DFT results

## BaSrIn4O8 [P-31m]
r²SCAN+D3(BJ)-ATM results
calculated band gap: 1.7 eV

## ZnAl₂GeO₆ [R3]
GW (G0W0 from HSE06) results
calculated band gap: 6.8 eV